{"compound": "isolated Re⁰–Os⁰ atom pair", "system": "for the lowest-energy unrestricted determinant found", "method": "scalar-relativistic r2SCAN", "⟨S²⟩(R = 1.6 Å)": 3.77, "⟨S²⟩(R = 1.8 Å)": 3.78, "⟨S²⟩(R = 2 Å)": 3.79}